First-principles data

Calculations on AlRh2Nb2Sb in I-42d, #122 with r²SCAN yield a B0 of 171 GPa.
In experiments on unstrained Se (hexagonal, P3121), the band gap is 1.79 eV (polycrystal, 298 K, indirect, from fit to absorption edge, photovoltaic absorption edge). With GW (G0W0 from PBE), we obtain for selenium in C2221, #20 (under uniaxial strain of +1% in the [100] direction) a calculated band gap of 1.50 eV.